Q: What does HSE06 on r2SCAN geometries give for a Ga atom (bonded to 4 O; 3.99 Å from the defect) at an O vacancy holding two H (charge +2; as one H on metal and a hydroxyl; the missing O was bonded to 2 In, 1 Ga and 1 Zn; nearest metals Ga at 1.7 Å, Zn at 2.0 Å, In at 2.6 Å, In at 2.9 Å and Ga at 3.1 Å) in low-density a-InGaZnO4 (ρ = 5.53 g/cm³) (remark: such values missed their lab check; a learned potential made the glass)?
A: The ⁷¹Ga QCC (C_Q) is -18.9 MHz.